| formula | space group | system | method | remark | result |
|---|---|---|---|---|---|
| cristobalite-type BAsO₄ | - | +1.5% biaxial strain in the (001) plane | PBE+D3(BJ) | - | strain energy per atom 1.075 meV atom⁻¹; average in-plane stress (tensile positive) 0.999 GPa |
| ordered AlP₀.₅As₀.₅ | R3m | +3% biaxial strain in the (0001) plane | r2SCAN | - | strain energy per atom 21.36 meV atom⁻¹; average in-plane stress (tensile positive) 5.071 GPa |
| Na₂La₂Ti₃O₁₀ | I4/mmm | +3% biaxial strain in the (001) plane | PET-OMAD-S (machine-learned potential) | - | strain energy per atom 15.98 meV atom⁻¹; average in-plane stress (tensile positive) 6.610 GPa |
| RbBr | Pm3̄m | +4.5% shear strain between [001] and [110] | MACE-MPA-0 (machine-learned potential) | - | strain energy per atom 1.364 meV atom⁻¹; shear stress 0.261 GPa |
| kesterite Cu₂ZnSnS₄ | - | +1.5% uniaxial strain along [100] | PBE | - | strain energy per atom 0.669 meV atom⁻¹; uniaxial normal stress (compression negative) 0.757 GPa |
| LiNbO3 | C2/m | -1.5% biaxial strain in the (010) plane | CHGNet 0.3.0+D3(BJ) (machine-learned potential) | - | strain energy per atom 1.214 meV atom⁻¹; average in-plane stress (tensile positive) -1.132 GPa |
| ZnS | P3m1 | -1.2% biaxial strain in the (0001) plane | Stillinger-Weber (force field) | - | strain energy per atom 2.092 meV atom⁻¹; average in-plane stress (tensile positive) -1.534 GPa |
| antifluorite K₂PtBr₆ | - | +1.5% biaxial strain in the (001) plane | SevenNet-l3i5 (machine-learned potential) | - | strain energy per atom 0.706 meV atom⁻¹; average in-plane stress (tensile positive) 0.223 GPa |
| wurtzite CdSe | P63mc | -0.5% uniaxial strain along [0001] | PBEsol+D3(BJ) | - | strain energy per atom 0.113 meV atom⁻¹; uniaxial normal stress (compression negative) -0.254 GPa |
| AlN | - | +2% uniaxial strain along [0001], other dimensions held | PET-MAD-S 1.6 (machine-learned potential) | - | strain energy per atom 4.652 meV atom⁻¹; uniaxial normal stress (compression negative) 7.102 GPa |
| In₂Ga₃AlSb₆ | Pmm2 | -1.2% biaxial strain in the (100) plane | PBEsol | doubtful | strain energy per atom 2.510 meV atom⁻¹ |
| V₆SnSb | Pm3̄ | +2% biaxial strain in the (110) plane, other dimensions held | PET-OMat-S (machine-learned potential) | - | strain energy per atom 11.88 meV atom⁻¹; average in-plane stress (tensile positive) 6.046 GPa |
| Ga2Al2AsSb3 | R3m | -0.5% biaxial strain in the (0001) plane | MACE-MPA-0 (machine-learned potential) | - | strain energy per atom 0.496 meV atom⁻¹; average in-plane stress (tensile positive) -0.564 GPa |
| SrPd2As2 | I4/mmm | +3% biaxial strain in the (001) plane | PBEsol | - | strain energy per atom 12.32 meV atom⁻¹; average in-plane stress (tensile positive) 3.448 GPa |
| Ge4Se3Te | Pm | -2% biaxial strain in the (001) plane | r²SCAN+rVV10 | - | strain energy per atom 6.398 meV atom⁻¹; average in-plane stress (tensile positive) -2.075 GPa |
| W2Mo2SSe7 | Pm | +1.5% biaxial strain in the (001) plane | PET-OMat-S+D3(BJ) (machine-learned potential) | - | strain energy per atom 5.930 meV atom⁻¹; average in-plane stress (tensile positive) 3.179 GPa |
| Bi₂O₂Se | I4/mmm | +4.5% uniaxial strain along [001] | PBE+D3(BJ) | - | strain energy per atom 12.03 meV atom⁻¹; uniaxial normal stress (compression negative) 4.494 GPa |
| PtNiCu₃ | R3m | +3% biaxial strain in the (0001) plane, other dimensions held | PET-OMat-S (machine-learned potential) | - | strain energy per atom 26.46 meV atom⁻¹; average in-plane stress (tensile positive) 10.24 GPa |
| Hf2TiNbN4 | R3m | +2% biaxial strain in the (0001) plane, other dimensions held | PBEsol | doubtful | strain energy per atom 16.75 meV atom⁻¹ |
| TaNbW₂Se₈ | Pmm2 | +1.6% biaxial strain in the (010) plane, other dimensions held | rev-vdW-DF2 | - | strain energy per atom 6.766 meV atom⁻¹; average in-plane stress (tensile positive) 3.207 GPa |
| ordered Sn₀.₂₅Si₀.₂₅Ge₀.₅ | Cm | +2% uniaxial strain along [100] | PBE | - | strain energy per atom 3.272 meV atom⁻¹; uniaxial normal stress (compression negative) 1.946 GPa |
| YSc₃AlN₅ | Imm2 | +2.4% biaxial strain in the (010) plane | r2SCAN | - | strain energy per atom 16.44 meV atom⁻¹; average in-plane stress (tensile positive) 9.234 GPa |
| Ru4Ge3Si | R3 | +1% biaxial strain in the (0001) plane | PBEsol | - | strain energy per atom 3.187 meV atom⁻¹; average in-plane stress (tensile positive) 4.040 GPa |
| Hf₂GeSiO₈ | I4̄ | -2% biaxial strain in the (100) plane | MACE-MPA-0 (machine-learned potential) | - | strain energy per atom 10.29 meV atom⁻¹; average in-plane stress (tensile positive) -8.330 GPa |